When gaseous AlMe2Et (name: ethyldimethylaluminium) is calculated with binary-encounter-Bethe (BEB) theory on Hartree-Fock orbitals with an ωB97M-V threshold (remark: not checked against measurements), the ionization rate constant Kiz for Maxwellian electrons at Te = 2 eV is 3.7e-16 m³/s, the ionization rate constant Kiz for Maxwellian electrons at Te = 3 eV is 3e-15 m³/s, the ionization rate constant Kiz for Maxwellian electrons at Te = 5 eV is 2e-14 m³/s and the ionization rate constant Kiz for Maxwellian electrons at Te = 10 eV is 1.1e-13 m³/s.
When gaseous BCl3(AsH3) (name: (arsine)trichloroboron) is calculated with binary-encounter-Bethe (BEB) theory on Hartree-Fock orbitals with an ωB97M-V threshold (remark: not checked against measurements), the ionization rate constant Kiz for Maxwellian electrons at Te = 2 eV is 3e-16 m³/s, the ionization rate constant Kiz for Maxwellian electrons at Te = 3 eV is 2.9e-15 m³/s, the ionization rate constant Kiz for Maxwellian electrons at Te = 5 eV is 2e-14 m³/s and the ionization rate constant Kiz for Maxwellian electrons at Te = 10 eV is 1.1e-13 m³/s.
When gaseous MoCl2(NCMe) (name: (acetonitrile)dichloromolybdenum) is calculated with binary-encounter-Bethe (BEB) theory on Hartree-Fock orbitals with an ωB97M-V threshold (remark: not checked against measurements; Hartree-Fock's electronic state may differ from DFT's), the ionization rate constant Kiz for Maxwellian electrons at Te = 2 eV is 3.2e-16 m³/s, the ionization rate constant Kiz for Maxwellian electrons at Te = 3 eV is 2.8e-15 m³/s, the ionization rate constant Kiz for Maxwellian electrons at Te = 5 eV is 1.9e-14 m³/s and the ionization rate constant Kiz for Maxwellian electrons at Te = 10 eV is 1.1e-13 m³/s.
When gaseous Hf(NH2)2(NMe2)2 (name: diamidobis(dimethylamido)hafnium) is calculated with binary-encounter-Bethe (BEB) theory on Hartree-Fock orbitals with an ωB97M-V threshold (remark: not checked against measurements; Hartree-Fock's electronic state may differ from DFT's), the ionization rate constant Kiz for Maxwellian electrons at Te = 2 eV is 8.9e-16 m³/s, the ionization rate constant Kiz for Maxwellian electrons at Te = 3 eV is 5.9e-15 m³/s, the ionization rate constant Kiz for Maxwellian electrons at Te = 5 eV is 3.5e-14 m³/s and the ionization rate constant Kiz for Maxwellian electrons at Te = 10 eV is 1.7e-13 m³/s.
When gaseous IrCp(CO)(NCMe) (name: (acetonitrile)(carbonyl)(cyclopentadienyl)iridium) is calculated with binary-encounter-Bethe (BEB) theory on Hartree-Fock orbitals with an ωB97M-V threshold (remark: not checked against measurements; Hartree-Fock's electronic state may differ from DFT's), the ionization rate constant Kiz for Maxwellian electrons at Te = 2 eV is 2.1e-15 m³/s, the ionization rate constant Kiz for Maxwellian electrons at Te = 3 eV is 1e-14 m³/s, the ionization rate constant Kiz for Maxwellian electrons at Te = 5 eV is 4.7e-14 m³/s and the ionization rate constant Kiz for Maxwellian electrons at Te = 10 eV is 2e-13 m³/s.
We ran binary-encounter-Bethe (BEB) theory on Hartree-Fock orbitals with an ωB97M-V threshold on gaseous IrHF3 (name: trifluorohydridoiridium) (remark: not checked against measurements; its ionization threshold is unsure; Hartree-Fock's electronic state may differ from DFT's) and found that its ionization rate constant Kiz for Maxwellian electrons at Te = 2 eV is 3.3e-17 m³/s, its ionization rate constant Kiz for Maxwellian electrons at Te = 3 eV is 4.2e-16 m³/s, its ionization rate constant Kiz for Maxwellian electrons at Te = 5 eV is 4.3e-15 m³/s and its ionization rate constant Kiz for Maxwellian electrons at Te = 10 eV is 3.3e-14 m³/s.
We ran binary-encounter-Bethe (BEB) theory on Hartree-Fock orbitals with an ωB97M-V threshold on gaseous MoOClBr (name: bromochlorooxomolybdenum) (remark: not checked against measurements; Hartree-Fock's electronic state may differ from DFT's) and found that its ionization rate constant Kiz for Maxwellian electrons at Te = 2 eV is 2.2e-16 m³/s, its ionization rate constant Kiz for Maxwellian electrons at Te = 3 eV is 2.1e-15 m³/s, its ionization rate constant Kiz for Maxwellian electrons at Te = 5 eV is 1.5e-14 m³/s and its ionization rate constant Kiz for Maxwellian electrons at Te = 10 eV is 8.1e-14 m³/s.
We ran binary-encounter-Bethe (BEB) theory on Hartree-Fock orbitals with an ωB97M-V threshold on gaseous YI2 (name: yttrium diiodide) (remark: not checked against measurements; Hartree-Fock's electronic state may differ from DFT's) and found that its ionization rate constant Kiz for Maxwellian electrons at Te = 2 eV is 1.7e-15 m³/s, its ionization rate constant Kiz for Maxwellian electrons at Te = 3 eV is 9.1e-15 m³/s, its ionization rate constant Kiz for Maxwellian electrons at Te = 5 eV is 4.2e-14 m³/s and its ionization rate constant Kiz for Maxwellian electrons at Te = 10 eV is 1.6e-13 m³/s.
We ran binary-encounter-Bethe (BEB) theory on Hartree-Fock orbitals with an ωB97M-V threshold on gaseous Fe(OAc)2 (name: bis(acetato)iron) (remark: not checked against measurements; Hartree-Fock's electronic state may differ from DFT's) and found that its ionization rate constant Kiz for Maxwellian electrons at Te = 2 eV is 1.3e-16 m³/s, its ionization rate constant Kiz for Maxwellian electrons at Te = 3 eV is 1.4e-15 m³/s, its ionization rate constant Kiz for Maxwellian electrons at Te = 5 eV is 1.2e-14 m³/s and its ionization rate constant Kiz for Maxwellian electrons at Te = 10 eV is 8.1e-14 m³/s.
When gaseous SiCl2(OH)2 (name: dichlorodihydroxysilane) is calculated with binary-encounter-Bethe (BEB) theory on Hartree-Fock orbitals with an ωB97M-V threshold (remark: not checked against measurements), the ionization rate constant Kiz for Maxwellian electrons at Te = 2 eV is 1.1e-16 m³/s, the ionization rate constant Kiz for Maxwellian electrons at Te = 3 eV is 1.2e-15 m³/s, the ionization rate constant Kiz for Maxwellian electrons at Te = 5 eV is 1.1e-14 m³/s and the ionization rate constant Kiz for Maxwellian electrons at Te = 10 eV is 6.6e-14 m³/s.
We ran binary-encounter-Bethe (BEB) theory on Hartree-Fock orbitals with an ωB97M-V threshold on gaseous CaI2 (name: calcium diiodide) (remark: not checked against measurements) and found that its ionization rate constant Kiz for Maxwellian electrons at Te = 2 eV is 1.2e-15 m³/s, its ionization rate constant Kiz for Maxwellian electrons at Te = 3 eV is 7.8e-15 m³/s, its ionization rate constant Kiz for Maxwellian electrons at Te = 5 eV is 3.9e-14 m³/s and its ionization rate constant Kiz for Maxwellian electrons at Te = 10 eV is 1.5e-13 m³/s.
We ran binary-encounter-Bethe (BEB) theory on Hartree-Fock orbitals with an ωB97M-V threshold on gaseous Rh(thd)(CO) (name: carbonyl(2,2,6,6-tetramethyl-3,5-heptanedionato)rhodium) (remark: not checked against measurements; Hartree-Fock's electronic state may differ from DFT's) and found that its ionization rate constant Kiz for Maxwellian electrons at Te = 2 eV is 9.5e-16 m³/s, its ionization rate constant Kiz for Maxwellian electrons at Te = 3 eV is 6.7e-15 m³/s, its ionization rate constant Kiz for Maxwellian electrons at Te = 5 eV is 4.3e-14 m³/s and its ionization rate constant Kiz for Maxwellian electrons at Te = 10 eV is 2.3e-13 m³/s.
When gaseous TiF(NH3) (name: amminefluorotitanium) is calculated with binary-encounter-Bethe (BEB) theory on Hartree-Fock orbitals with an ωB97M-V threshold (remark: not checked against measurements; Hartree-Fock's electronic state may differ from DFT's; a ground state's spin is unsure), the ionization rate constant Kiz for Maxwellian electrons at Te = 2 eV is 1.8e-15 m³/s, the ionization rate constant Kiz for Maxwellian electrons at Te = 3 eV is 6.7e-15 m³/s, the ionization rate constant Kiz for Maxwellian electrons at Te = 5 eV is 2.3e-14 m³/s and the ionization rate constant Kiz for Maxwellian electrons at Te = 10 eV is 7.4e-14 m³/s.
We ran binary-encounter-Bethe (BEB) theory on Hartree-Fock orbitals with an ωB97M-V threshold on gaseous GaMe2(GeH3) (name: (germyl)dimethylgallium) (remark: not checked against measurements) and found that its ionization rate constant Kiz for Maxwellian electrons at Te = 2 eV is 4.4e-16 m³/s, its ionization rate constant Kiz for Maxwellian electrons at Te = 3 eV is 3.3e-15 m³/s, its ionization rate constant Kiz for Maxwellian electrons at Te = 5 eV is 2.1e-14 m³/s and its ionization rate constant Kiz for Maxwellian electrons at Te = 10 eV is 1e-13 m³/s.
When gaseous C5F12 (name: perfluoropentane) is calculated with binary-encounter-Bethe (BEB) theory on Hartree-Fock orbitals with an ωB97M-V threshold (remark: not checked against measurements; its ionization threshold is unsure), the ionization rate constant Kiz for Maxwellian electrons at Te = 2 eV is 1.8e-17 m³/s, the ionization rate constant Kiz for Maxwellian electrons at Te = 3 eV is 3.2e-16 m³/s, the ionization rate constant Kiz for Maxwellian electrons at Te = 5 eV is 4.7e-15 m³/s and the ionization rate constant Kiz for Maxwellian electrons at Te = 10 eV is 4.9e-14 m³/s.
We ran binary-encounter-Bethe (BEB) theory on Hartree-Fock orbitals with an ωB97M-V threshold on gaseous CF3OCF3 (name: bis(trifluoromethyl) ether) (remark: not checked against measurements) and found that its ionization rate constant Kiz for Maxwellian electrons at Te = 2 eV is 8e-18 m³/s, its ionization rate constant Kiz for Maxwellian electrons at Te = 3 eV is 1.7e-16 m³/s, its ionization rate constant Kiz for Maxwellian electrons at Te = 5 eV is 2.6e-15 m³/s and its ionization rate constant Kiz for Maxwellian electrons at Te = 10 eV is 2.7e-14 m³/s.
When gaseous AsH2(NMe2) (name: (dimethylamino)arsine) is calculated with binary-encounter-Bethe (BEB) theory on Hartree-Fock orbitals with an ωB97M-V threshold (remark: not checked against measurements), the ionization rate constant Kiz for Maxwellian electrons at Te = 2 eV is 4.7e-16 m³/s, the ionization rate constant Kiz for Maxwellian electrons at Te = 3 eV is 3.2e-15 m³/s, the ionization rate constant Kiz for Maxwellian electrons at Te = 5 eV is 1.9e-14 m³/s and the ionization rate constant Kiz for Maxwellian electrons at Te = 10 eV is 9.1e-14 m³/s.
We ran binary-encounter-Bethe (BEB) theory on Hartree-Fock orbitals with an ωB97M-V threshold on gaseous SiOClBr (name: bromochlorooxosilicon) (remark: not checked against measurements) and found that its ionization rate constant Kiz for Maxwellian electrons at Te = 2 eV is 1.3e-16 m³/s, its ionization rate constant Kiz for Maxwellian electrons at Te = 3 eV is 1.4e-15 m³/s, its ionization rate constant Kiz for Maxwellian electrons at Te = 5 eV is 1.1e-14 m³/s and its ionization rate constant Kiz for Maxwellian electrons at Te = 10 eV is 6.4e-14 m³/s.
We ran binary-encounter-Bethe (BEB) theory on Hartree-Fock orbitals with an ωB97M-V threshold on gaseous IrCp(CO)(N2) (name: carbonyl(cyclopentadienyl)(dinitrogen)iridium) (remark: not checked against measurements; Hartree-Fock's electronic state may differ from DFT's) and found that its ionization rate constant Kiz for Maxwellian electrons at Te = 2 eV is 1e-15 m³/s, its ionization rate constant Kiz for Maxwellian electrons at Te = 3 eV is 6e-15 m³/s, its ionization rate constant Kiz for Maxwellian electrons at Te = 5 eV is 3.1e-14 m³/s and its ionization rate constant Kiz for Maxwellian electrons at Te = 10 eV is 1.5e-13 m³/s.
When gaseous MoOCl(OH) (name: chloro(hydroxo)oxomolybdenum) is calculated with binary-encounter-Bethe (BEB) theory on Hartree-Fock orbitals with an ωB97M-V threshold (remark: not checked against measurements; Hartree-Fock's electronic state may differ from DFT's), the ionization rate constant Kiz for Maxwellian electrons at Te = 2 eV is 1.7e-16 m³/s, the ionization rate constant Kiz for Maxwellian electrons at Te = 3 eV is 1.5e-15 m³/s, the ionization rate constant Kiz for Maxwellian electrons at Te = 5 eV is 1.1e-14 m³/s and the ionization rate constant Kiz for Maxwellian electrons at Te = 10 eV is 6.2e-14 m³/s.
We ran binary-encounter-Bethe (BEB) theory on Hartree-Fock orbitals with an ωB97M-V threshold on gaseous SnF2(NH2)2 (name: diamidodifluorotin) (remark: not checked against measurements) and found that its ionization rate constant Kiz for Maxwellian electrons at Te = 2 eV is 9.4e-17 m³/s, its ionization rate constant Kiz for Maxwellian electrons at Te = 3 eV is 9.6e-16 m³/s, its ionization rate constant Kiz for Maxwellian electrons at Te = 5 eV is 7.8e-15 m³/s and its ionization rate constant Kiz for Maxwellian electrons at Te = 10 eV is 5e-14 m³/s.
We ran binary-encounter-Bethe (BEB) theory on Hartree-Fock orbitals with an ωB97M-V threshold on gaseous SiH3(NH2) (name: aminosilane) (remark: not checked against measurements) and found that its ionization rate constant Kiz for Maxwellian electrons at Te = 2 eV is 1.5e-16 m³/s, its ionization rate constant Kiz for Maxwellian electrons at Te = 3 eV is 1.3e-15 m³/s, its ionization rate constant Kiz for Maxwellian electrons at Te = 5 eV is 9.1e-15 m³/s and its ionization rate constant Kiz for Maxwellian electrons at Te = 10 eV is 4.8e-14 m³/s.
When gaseous Cu(dmap) (name: (1-dimethylamino-2-propoxo)copper) is calculated with binary-encounter-Bethe (BEB) theory on Hartree-Fock orbitals with an ωB97M-V threshold (remark: not checked against measurements; its ionization threshold is unsure; Hartree-Fock's electronic state may differ from DFT's), the ionization rate constant Kiz for Maxwellian electrons at Te = 2 eV is 5.7e-16 m³/s, the ionization rate constant Kiz for Maxwellian electrons at Te = 3 eV is 3.6e-15 m³/s, the ionization rate constant Kiz for Maxwellian electrons at Te = 5 eV is 2.2e-14 m³/s and the ionization rate constant Kiz for Maxwellian electrons at Te = 10 eV is 1.1e-13 m³/s.
We ran binary-encounter-Bethe (BEB) theory on Hartree-Fock orbitals with an ωB97M-V threshold on gaseous SI2 (name: sulfur diiodide) (remark: not checked against measurements) and found that its ionization rate constant Kiz for Maxwellian electrons at Te = 2 eV is 7.5e-16 m³/s, its ionization rate constant Kiz for Maxwellian electrons at Te = 3 eV is 5.2e-15 m³/s, its ionization rate constant Kiz for Maxwellian electrons at Te = 5 eV is 2.8e-14 m³/s and its ionization rate constant Kiz for Maxwellian electrons at Te = 10 eV is 1.2e-13 m³/s.
We ran binary-encounter-Bethe (BEB) theory on Hartree-Fock orbitals with an ωB97M-V threshold on gaseous BMe2(NEtMe) (name: (ethylmethylamino)dimethylborane) (remark: not checked against measurements) and found that its ionization rate constant Kiz for Maxwellian electrons at Te = 2 eV is 3.5e-16 m³/s, its ionization rate constant Kiz for Maxwellian electrons at Te = 3 eV is 2.9e-15 m³/s, its ionization rate constant Kiz for Maxwellian electrons at Te = 5 eV is 2e-14 m³/s and its ionization rate constant Kiz for Maxwellian electrons at Te = 10 eV is 1.1e-13 m³/s.
When gaseous MoCpMe(CO)3 (name: tricarbonyl(cyclopentadienyl)(methyl)molybdenum) is calculated with binary-encounter-Bethe (BEB) theory on Hartree-Fock orbitals with an ωB97M-V threshold (remark: not checked against measurements; Hartree-Fock's electronic state may differ from DFT's), the ionization rate constant Kiz for Maxwellian electrons at Te = 2 eV is 1e-15 m³/s, the ionization rate constant Kiz for Maxwellian electrons at Te = 3 eV is 6.3e-15 m³/s, the ionization rate constant Kiz for Maxwellian electrons at Te = 5 eV is 3.5e-14 m³/s and the ionization rate constant Kiz for Maxwellian electrons at Te = 10 eV is 1.7e-13 m³/s.
When gaseous VF5 (name: vanadium pentafluoride) is calculated with binary-encounter-Bethe (BEB) theory on Hartree-Fock orbitals with an ωB97M-V threshold (remark: not checked against measurements; its ionization threshold is unsure; Hartree-Fock's electronic state may differ from DFT's), the ionization rate constant Kiz for Maxwellian electrons at Te = 2 eV is 9.8e-18 m³/s, the ionization rate constant Kiz for Maxwellian electrons at Te = 3 eV is 1.9e-16 m³/s, the ionization rate constant Kiz for Maxwellian electrons at Te = 5 eV is 2.6e-15 m³/s and the ionization rate constant Kiz for Maxwellian electrons at Te = 10 eV is 2.5e-14 m³/s.
When gaseous Nb(O)Me2 (name: dimethyloxoniobium) is calculated with binary-encounter-Bethe (BEB) theory on Hartree-Fock orbitals with an ωB97M-V threshold (remark: not checked against measurements; Hartree-Fock's electronic state may differ from DFT's), the ionization rate constant Kiz for Maxwellian electrons at Te = 2 eV is 4.3e-16 m³/s, the ionization rate constant Kiz for Maxwellian electrons at Te = 3 eV is 2.9e-15 m³/s, the ionization rate constant Kiz for Maxwellian electrons at Te = 5 eV is 1.7e-14 m³/s and the ionization rate constant Kiz for Maxwellian electrons at Te = 10 eV is 8.5e-14 m³/s.
When gaseous Co(CO)2(NO)(PH3) (name: dicarbonyl(nitrosyl)(phosphine)cobalt) is calculated with binary-encounter-Bethe (BEB) theory on Hartree-Fock orbitals with an ωB97M-V threshold (remark: not checked against measurements; its ionization threshold is unsure; Hartree-Fock's electronic state may differ from DFT's; spin-contaminated), the ionization rate constant Kiz for Maxwellian electrons at Te = 2 eV is 2.9e-16 m³/s, the ionization rate constant Kiz for Maxwellian electrons at Te = 3 eV is 2e-15 m³/s, the ionization rate constant Kiz for Maxwellian electrons at Te = 5 eV is 1.3e-14 m³/s and the ionization rate constant Kiz for Maxwellian electrons at Te = 10 eV is 7.4e-14 m³/s.
When gaseous SrI2 (name: strontium diiodide) is calculated with binary-encounter-Bethe (BEB) theory on Hartree-Fock orbitals with an ωB97M-V threshold (remark: not checked against measurements), the ionization rate constant Kiz for Maxwellian electrons at Te = 2 eV is 1.4e-15 m³/s, the ionization rate constant Kiz for Maxwellian electrons at Te = 3 eV is 8.9e-15 m³/s, the ionization rate constant Kiz for Maxwellian electrons at Te = 5 eV is 4.3e-14 m³/s and the ionization rate constant Kiz for Maxwellian electrons at Te = 10 eV is 1.6e-13 m³/s.
We ran binary-encounter-Bethe (BEB) theory on Hartree-Fock orbitals with an ωB97M-V threshold on gaseous GaCl (name: gallium monochloride) (remark: not checked against measurements) and found that its ionization rate constant Kiz for Maxwellian electrons at Te = 2 eV is 2.2e-16 m³/s, its ionization rate constant Kiz for Maxwellian electrons at Te = 3 eV is 1.8e-15 m³/s, its ionization rate constant Kiz for Maxwellian electrons at Te = 5 eV is 1.1e-14 m³/s and its ionization rate constant Kiz for Maxwellian electrons at Te = 10 eV is 5.2e-14 m³/s.
When gaseous HfCp(NH2)3 (name: triamido(cyclopentadienyl)hafnium) is calculated with binary-encounter-Bethe (BEB) theory on Hartree-Fock orbitals with an ωB97M-V threshold (remark: not checked against measurements; Hartree-Fock's electronic state may differ from DFT's), the ionization rate constant Kiz for Maxwellian electrons at Te = 2 eV is 8.4e-16 m³/s, the ionization rate constant Kiz for Maxwellian electrons at Te = 3 eV is 5.8e-15 m³/s, the ionization rate constant Kiz for Maxwellian electrons at Te = 5 eV is 3.3e-14 m³/s and the ionization rate constant Kiz for Maxwellian electrons at Te = 10 eV is 1.6e-13 m³/s.